Computed values

disilicon dinitride oxide (space group Cmc21), Pd atom occupying a Si lattice site; DD-RSH-CAM (remark: a further charge may be stable; the carriers may be the host's own; a charge may not be stable); max. stable charge state q 2 e
diamond (carbon), In at a substitutional site; HSE (remark: not checked against measurements); max. stable charge state q 1 e; lowest stable charge state -1 e
B3 aluminum antimonide, interstitial As; HSE (remark: a lower state may be missing; this method missed its lab check); max. stable charge state q 1 e; lowest stable charge state -1 e
quartz (silicon dioxide) (space group P3221), interstitial Ag; HSE (remark: a lower state may be missing; a charge may not be stable; the carriers may be the host's own; this method missed its lab check); max. stable charge state q 2 e